Calculated properties

We ran a mean-field microkinetic model on rev-vdW-DF2 (worse than guessing on published processes) on thermal ALD of Mo on Mo(110) using Mo(CO)6 and H2 (doses: 10 Pa for 2 s then 100 Pa for 10 s, with 5 s purges) (remark: this model missed its lab check; the model has no sink for the precursor's carbon, so any that stays limits growth; saturation is unsure, as dense layers rebuild the surface; unlimited, CVD-like growth from an endless supply of gas, with solid C favoured; the precursor alone deposits more if its residues can form a compound; not yet steady) and found that its net growth per cycle (GPC) of Mo at 300 °C is 11000 atoms/nm². When thermal ALD of MoSi2 on Si-terminated hexagonal MoSi2(10-11) from Mo(C6H6)2, then SiCl4, then H2 (doses: 10 Pa for 2 s then 100 Pa for 10 s then 100 Pa for 10 s, with 5 s purges) is calculated with a mean-field microkinetic model on optB88-vdW//rev-vdW-DF2 (worse than guessing on published processes) (remark: this model missed its lab check; the model has no sink for the precursor's carbon, so any that stays limits growth; no growth of MoSi2, with solid C favoured; that may be false, as this functional puts deposition too far uphill; not yet steady), the net growth per cycle (GPC) of Mo at 300 °C is 0.012 atoms/nm², the net growth per cycle (GPC) of Si at 300 °C is 0.027 atoms/nm², the net growth per cycle (GPC) of Mo at 400 °C is 0.069 atoms/nm² and the net growth per cycle (GPC) of Si at 400 °C is 0.14 atoms/nm².